First-principles data

Task: estimate the optB88-vdW//rev-vdW-DF2 result for the surface reaction SiCl$_4$* → SiCl$_3$* + Cl* on the Si-terminated IrSi(011) surface (axes b < a < c) (remark: not checked against measurements).
Answer: energy of reaction with all species adsorbed separately -1.57 eV

Q: What does PBE0-D3(BJ) on r²SCAN+rVV10 geometries give for one CO2 molecule in phosphosilicate glass (PSG) with P:Si = 1:8 (Si$_{32}$P$_4$O$_{74}$ model) (at one cell's lowest site, centred 2.78 Å from the nearest atom of the undisturbed glass, closest contact C to O 2.82 Å) (remark: not checked against measurements; the glass is a bond-switching model)?
A: The gas insertion energy E$_{ins}$ (w.r.t. the free gas, negative for binding) is -0.43 eV.

Task: estimate the r²SCAN-D4//ωB97X-D3(BJ) result for the SnF⁻ + Br dissociation channel of electron attachment to an isolated SnFBr molecule (remark: not checked against measurements).
Answer: thermochemical onset at 0 K 2.34 eV

Task: estimate the PBEsol ΔSCF on r²SCAN geometries result for a Mg substitutional on Ga neighboring a vacancy on the N sublattice (MgGa–VN) in α-gallium(III) nitride (charge 0, atom: Mg with 3 N at 2.00 Å, part of the defect) (remark: such values missed their lab check, which had only other elements; the frozen core may make Mg's shifts 10 to 20% too large).
Answer: Mg 2p XPS chemical shift vs. Mg on the Ga site (q = -1) 1.05 eV

Q: What does ωB97M(2)//PBE0-D3(BJ) give for the gas-phase reaction Pt(CH2CHCH2)2 → Pt + CH2CHCH2CH2CHCH2 (remark: the same calculation in ωB97M-V missed its lab check on main-group barriers; the saddle lies below the separated products; the products need a change of spin)?
A: The ΔH‡(298 K), single step is 226.0 kJ/mol.

Q: What does r²SCAN+rVV10 give for the reaction NH3(g) → NH2* + H* (dissociative adsorption; NH2 goes to the Al rest atom and H to the Al adatom) at an adatom and the nearest rest atom (bare Al and bare Al) on bare AlN(0001) with a (2×2) Al adatom reconstruction (1.00 nm² cell) (remark: not checked against measurements)?
A: The binding energy of the reactant to the surface (negative if bound) is -2.12 eV and the reaction energy ΔE (separated reactants → product) is -2.11 eV.

Q: What does LAK on r²SCAN geometries give for an O atom (bonded to 2 Ga and 1 Zn; 3.37 Å from the defect) at an O vacancy holding one H (charge +1; as H on metal; the missing O was bonded to 1 Ga and 3 Zn; nearest metals Ga at 1.8 Å, Zn at 1.9 Å, Zn at 2.9 Å, Zn at 3.1 Å and Ga at 3.3 Å) in InGaZnO$_4$ quenched into the amorphous state at 3 K ps⁻¹ (remark: such values missed their lab check; a learned potential made the glass; includes a lasting rearrangement of the glass)?
A: The ¹⁷O C_Q is 4.32 MHz.

Task: estimate the optB88-vdW//rev-vdW-DF2 result for the reaction MoHCp(CO)3* → MoHCp(CO)2* + CO* on Mo(110) (remark: the same calculation in rev-vdW-DF2 missed its lab check; it probably has a faster way to split).
Answer: E$_{TS}$ − E$_{IS}$, with the adsorbed reactant as initial state 0.02 eV and apparent activation barrier, referenced to the gas-phase reactant -5.22 eV

Q: What does optB88-vdW//rev-vdW-DF2 give for SiHCl2 adsorbed on Si-terminated C54-TiSi2(111) (remark: the same calculation in rev-vdW-DF2 missed its lab check)?
A: The formation energy taking HCl(g), SiH$_4$(g) and H$_2$(g) as reference states is -2.34 eV.

Task: estimate the r²SCAN+rVV10 result for a free-standing (100) film of 2 cation layers cut from non-polar orthorhombic (Pbcn) Hf0.5Zr0.5O2 (indexed on a 4.9 × 5.7 × 5.2 Å cell, Hf and Zr in alternate planes, bare) (remark: not checked against measurements).
Answer: E(parent bulk) − E(monoclinic P21/c bulk) 131.9 meV per cation

Task: estimate the LAK on r²SCAN geometries result for an O atom (bonded to 3 Ga; to 2 Ga without the defect; 3.97 Å from the defect) at interstitial H (charge +1; as a hydroxyl; nearest metals Ga at 2.4 Å, Ga at 2.6 Å, Ga at 2.6 Å, Ga at 2.8 Å and Ga at 3.4 Å) in amorphous Ga-Zn oxide (Ga:Zn = 5:1) (remark: such values missed their lab check; a learned potential made the glass; includes a lasting rearrangement of the glass).
Answer: ¹⁷O C_Q 6.04 MHz

Task: estimate the PBE0-D3(BJ)//ωB97X-D3(BJ) result for gaseous Si(vinyl)F3 (name: trifluoro(vinyl)silane) (remark: not checked against measurements; the ion is at best metastable).
Answer: E(neutral) − E(anion) at the anion's equilibrium geometry 0.46 eV

Q: What does RPBE give for S substituting for Ti at the metastable form of the coincidence interface of C54 TiSi2(001) with N-terminated wurtzite AlN(000-1) (one solute atom per 0.79 nm², matched at 4:9 surface cells, rotated by 0.1°, AlN strained by 2.5% and 1.9%, with a the shortest axis and c the longest) (remark: not checked against measurements; an idealized interface, with no sites tried inside the AlN; the clean interface may be only metastable; the solute relaxes over 1 Å off that site)?
A: The ΔE$_{seg}$ for the lowest-energy segregation site, bulk TiSi$_2$ substitutional reference (negative = attractive) is -3.19 eV.

Q: What does HSE06 on r²SCAN geometries give for an O atom (bonded to 3 In at 2.09 to 2.12 Å) in amorphous indium gallium zinc oxide with an atomic ratio of In:Ga:Zn = 2:1:1 (defect-free, quenched sample 3) (remark: such values missed their lab check; a learned potential made the glass)?
A: The ¹⁷O C_Q is 4.76 MHz.

Task: estimate the r²SCAN + Boltzmann transport with a constant mean free path result for Nb$_5$Pd$_4$P$_4$ in I4/m, #87 (r2SCAN structure) (remark: this method missed its lab check).
Answer: ordinary R$_H$ (B ∥ a, B → 0, 295 K) 1.22 ×10⁻¹⁰ m³/C, ordinary Hall resistivity per unit field ρ$_H$/B at 295 K for weak B along c (negative for electron-like conduction) 6.86 ×10⁻¹⁰ m³/C and orientationally averaged weak-field ordinary Hall coefficient at 295 K 3.10 ×10⁻¹⁰ m³/C

Q: What does rev-vdW-DF2 give for CH$_3$C* on Cu(111)?
A: The shortest C–Cu bond length between adsorbate and surface is 1.92 Å, the intramolecular C–C bond length of the adsorbed species is 1.49 Å and the d(C–H) in the adsorbate is 1.10 Å.

Q: What does HSE06 on r²SCAN geometries give for the intrinsic stacking fault on (111) in GaSb in F-43m (under 3% tensile strain along the plane's normal, counting the work against that constant stress) (remark: not checked against measurements)?
A: The fault energy per unit area is 35.9 mJ/m².

Q: What does r²SCAN+rVV10 give for initially clean NiAl(110) after adsorption of 1.1 S atoms per nm² (0.92 nm² cell)?
A: The ⟨q$_{Bader}$⟩ before modification, surface Al sites taking up 1 added S is 1.51 e, the avg. Bader partial charge, surface Al carrying 1 added S, after modification is 1.75 e, the average backbond length to Ni before the modification for surface Al bound to 1 of the added S (intact backbonds only) is 2.508 Å and the mean interatomic distance along intact Al–Ni back bonds in the modified surface, for surface Al binding 1 added S is 2.535 Å.

Q: What does ωB97M-V/SMD//B3LYP-D4 give for the aqueous cleavage of the Si-Ge bond of SiHF2-GeH3 (a cluster model of SiGe) by water (3 further explicit waters, in pure water, associative path) (remark: this method missed its lab check)?
A: The relative Gibbs energy of the pre-reactive complex (25 °C, separated reactants as zero) is 20.4 kJ/mol, the ΔG(separated reactants → TS1) for Si-O formation with 2 H transfers at 25 °C is 49.3 kJ/mol, the free energy of the adduct intermediate relative to the isolated reactants at 25 °C is 26.7 kJ/mol, the Gibbs free energy ΔG at 25 °C of the second transition state, involving cleavage of the Si–Ge bond and 2 hydrogen transfers, referenced to infinitely separated reactants is 63.1 kJ/mol and the G$_{rel}$ of the product complex (25 °C, reference: infinitely separated reactants) is -89.6 kJ/mol.

Task: estimate the transition-state theory on r²SCAN+rVV10 result for the reaction RuCp2 → C10H9Ru* + H* (by C-H scission; RuCp2 = bis(cyclopentadienyl)ruthenium) on Cu2O(100) with 5.6 bridging OH per nm² (a model of copper's native oxide) (1.43 nm² cell, gas at 10 Pa) (remark: this method missed its lab check on sticking probabilities; a higher saddle may lie on the way).
Answer: log10 of the forward prefactor in s⁻¹ at 250 °C, with the adsorbed state as the initial state 13.0 and log10 of the rate constant from the adsorbed state in s⁻¹ at 250 °C -1.6

Q: What does r²SCAN-D4//ωB97X-D3(BJ) give for the gas-phase dissociative electron attachment e⁻ + WCl2(NH2) → WCl(NH2) + Cl⁻ (remark: not checked against measurements; a ground state's spin is unsure)?
A: The thermochemical onset at 0 K is 1.11 eV.

Q: What does ωB97M-V/C-PCM//B3LYP-D4 give for the aqueous-phase reaction between Cl$_2$ and SiF$_2$(SiH$_3$)$_2$ forming SiF$_2$Cl(SiH$_3$) and SiH$_3$Cl (undissociated molecules at 1 mol/L in pure water, no explicit solvent) (remark: checked against only a few measurements)?
A: The Gibbs free energy of reaction at 25 °C is -385.2 kJ/mol.

Task: estimate the r²SCAN+rVV10 result for a C atom (in C6H18HfN3; bonded to 3 H and N; one of 6 alike) of the adsorbed product of the step O-H* + Hf(NMe2)4 → O-Hf(NMe2)3* + HNMe2 on fully oxygen-covered TiN(111), with the O adatoms extending the N sublattice and a third of them carrying H (coverage 1.08 per nm²) (remark: an idealized termination; the product may have lower forms).
Answer: carbon–hydrogen bond length 1.10 Å, carbon–nitrogen bond length 1.45 Å and z − z(top heavy atom of the adsorbate-free surface) 2.7 Å

Q: What does ωB97X-D3(BJ) give for gaseous IrFCl2⁻ (doublet, anion of: dichlorofluoroiridium)?
A: The minimum Cl atomic spin population (Hirshfeld) is -0.01 and the maximum Hirshfeld net spin (α − β) at any one chlorine centre is 0.08.